{"compound": "triclinic Br1 Cu1 I5 Na2 Y1", "space_group": "P1", "method": "r²SCAN", "remark": "without LO-TO splitting", "highest phonon wavenumber at q = 0 (without LO–TO splitting) [cm^-1]": 192}
{"compound": "rhombohedral Al1 Co3 Hf2", "space_group": "R-3m", "method": "r²SCAN", "remark": "without LO-TO splitting", "highest phonon wavenumber at q = 0 (without LO–TO splitting) [cm^-1]": 448}
{"compound": "NiB", "space_group": "Cmcm", "method": "vdW-DF-cx", "D(E) averaged from about 0.2 eV below to about 0.2 eV above EF [states/eV per atom]": 0.288, "mean Fermi velocity ⟨vF⟩ [10⁵ m/s]": 4.679}
{"compound": "monoclinic Au4 Pd1 Sn1", "space_group": "C2/m", "system": "biaxially strained by +2.25% in the (010) plane, cell otherwise fixed", "method": "HSE", "D(E) averaged from about 0.2 eV below to about 0.2 eV above EF [states/eV per atom]": 0.268}
{"compound": "FeN2", "space_group": "Pnnm", "method": "GGA-PBEsol", "D(E) averaged from about 0.2 eV below to about 0.2 eV above EF [states/eV per atom]": 0.793, "spin polarization near EF [%]": -20.61, "largest single-site spin moment (m_max) [μB]": 0.068}
{"compound": "orthorhombic ordered Ta₀.₅Nb₁.₅Ni", "space_group": "Amm2", "system": "-2.4% isotropic strain within the (100) plane", "method": "BEEF-vdW", "D(E) averaged from about 0.2 eV below to about 0.2 eV above EF [states/eV per atom]": 0.863, "energy relative to the unstrained structure [meV/atom]": 7.748, "half-trace of the in-plane stress tensor (compression negative) [GPa]": -2.758}
{"compound": "monoclinic ordered PbSe₁.₅S₀.₅", "space_group": "Pm", "method": "r²SCAN", "effective mass of electrons [m₀]": 0.51}
{"compound": "monoclinic ordered PbSnS₁.₅Se₀.₅", "space_group": "Cm", "method": "r2SCANh", "calculated VBM–CBM gap [eV]": 0.62}
{"compound": "ZnGePSb", "space_group": "Cm", "method": "r2SCAN+SOC", "calculated VBM–CBM gap [eV]": 0.00}
{"compound": "tetragonal Cu1 Ir2 Zr1", "space_group": "P4/mmm", "method": "PET-OMat-S (machine-learned potential)", "C44 [GPa]": 112.1, "Poisson's ratio (Voigt–Reuss–Hill average)": 0.301, "longitudinal acoustic velocity (polycrystalline average) [km/s]": 4.825, "S-wave velocity of the polycrystalline material [km/s]": 2.574, "Debye characteristic temperature from elastic data [K]": 344.9}
{"compound": "hexagonal Co1 Pd5", "space_group": "P-62m", "method": "SCAN+rVV10", "volume per atom [Å3/atom]": 14.2}
{"compound": "triclinic ordered AuSeI₀.₂₅Br₀.₇₅", "space_group": "P1", "method": "PBEsol+SOC", "remark": "doubtful: it includes the strain energy of another functional's geometry", "E_f [eV atom⁻¹]": -0.14}
{"compound": "rhombohedral Al1 Mo3 Nb2", "space_group": "R-3m", "method": "PET-OMat-S (machine-learned potential)", "G_VRH [GPa]": 84.76, "polycrystalline Young's modulus (Hill) [GPa]": 222.0, "C11 [GPa]": 330.9, "C12 [GPa]": 161.6, "C13 [GPa]": 113.5, "C33 [GPa]": 316.4}
{"compound": "Pd2AuCu3", "space_group": "P4/mmm", "method": "r²SCAN", "unit-cell edge length a [Å]": 3.050, "c-axis length [Å]": 8.787, "ρ [g/cc]": 12.20, "average nearest-neighbor distance [Å]": 2.595}
{"compound": "monoclinic ordered Zn₀.₅Cd₀.₅HOF", "space_group": "Pm", "method": "r2SCAN+D3(BJ)-ATM", "effective mass of electrons [m₀]": 0.39}
{"compound": "rhombohedral ordered GaP₀.₂As₀.₂Sb₀.₆", "space_group": "R3m", "method": "AM05", "calculated VBM–CBM gap [eV]": 0.00}
{"compound": "rhombohedral ordered Cd₀.₈Zn₀.₂Se", "space_group": "R-3m", "method": "r²SCAN", "volume per atom [Å3/atom]": 22.1}
{"compound": "triclinic Hg1 Pb2 Se1 Te2", "space_group": "P1", "method": "GGA-PBEsol", "E_f [eV atom⁻¹]": -0.28}
{"compound": "orthorhombic ordered CaAuAs₀.₂₅P₀.₇₅", "space_group": "Fmm2", "method": "PET-OMAD-S (machine-learned potential)", "S-wave velocity of the polycrystalline material [km/s]": 2.181, "Debye characteristic temperature from elastic data [K]": 263.1}
{"compound": "VF2Cl2", "space_group": "P2/c", "method": "rVV10", "volume per atom [Å3/atom]": 19.0}
{"compound": "orthorhombic ordered SrTe₀.₂₅Se₀.₇₅", "space_group": "Pmmm", "method": "r²SCAN", "volume per atom [Å3/atom]": 32.6}
{"compound": "monoclinic ordered BeZnTe₀.₅Se₁.₅", "space_group": "Pm", "system": "+2% isotropic strain within the (100) plane", "method": "HSE12", "calculated VBM–CBM gap [eV]": 2.59}
{"compound": "Cu3Te2", "space_group": "P-3m1", "method": "r²SCAN", "E_f [eV atom⁻¹]": 0.01}
{"compound": "orthorhombic Hf3 In1 Sc5", "space_group": "Imm2", "method": "HSE", "calculated VBM–CBM gap [eV]": 0.00}